Simulation summary

At the isotropic Eliashberg theory in r2SCAN level, Ti3AlO in Cmcm shows a r2SCAN-based isotropic Migdal–Eliashberg critical temperature corrected for spin-orbit interaction where applicable of 0.4 K.

According to isotropic Eliashberg theory in r2SCAN, tetragonal intermetallic TiAg₂ in P4/nmm has a r2SCAN-based isotropic Migdal–Eliashberg critical temperature corrected for spin-orbit interaction where applicable of 0.0 K.

At the Eliashberg theory (on r2SCAN's linear response, with PBEsol's spin-orbit correction) level, tetragonal lanthanum indium telluride (La₅InTe₄) in I4/m (spin-orbit: if heavy) shows a r2SCAN-based isotropic Migdal–Eliashberg critical temperature corrected for spin-orbit interaction where applicable of 0.0 K, a r2SCAN superconducting critical temperature from the anisotropic Eliashberg equations with any spin–orbit coupling (SOC) correction applied of 0.0 K, a λ_ep of 0.25, a logarithmic average phonon frequency ω_log in r2SCAN, including any spin-orbit correction of 11.1 meV, an electronic heat capacity coefficient calculated with r2SCAN, after any correction for spin-orbit interaction of 13.61 mJ/(mol K²) and a product λ⟨ω²⟩ of EPC constant and mean square phonon frequency in r2SCAN, with any SOC correction of 38 meV².

According to isotropic Eliashberg theory in r2SCAN, Ti8C2N3 in C2/m has a r2SCAN-based isotropic Migdal–Eliashberg critical temperature corrected for spin-orbit interaction where applicable of 0.2 K.

According to isotropic Eliashberg theory in r2SCAN, monoclinic scandium sulfide (Sc₅S₂) in C2/c has a r2SCAN-based isotropic Migdal–Eliashberg critical temperature corrected for spin-orbit interaction where applicable of 1.6 K.

According to isotropic Eliashberg theory in r2SCAN, trigonal intermetallic RbNa₃Ag₈ in P3m1 (spin-orbit: if heavy) has a r2SCAN-based isotropic Migdal–Eliashberg critical temperature corrected for spin-orbit interaction where applicable of 0.0 K.

According to isotropic Eliashberg theory in r2SCAN, cubic intermetallic RuGa₁₂ in Im3̄m has a r2SCAN-based isotropic Migdal–Eliashberg critical temperature corrected for spin-orbit interaction where applicable of 0.4 K.

According to isotropic Eliashberg theory in r2SCAN, tetragonal Sc₄P₃S in I4/mmm has a r2SCAN-based isotropic Migdal–Eliashberg critical temperature corrected for spin-orbit interaction where applicable of 0.0 K.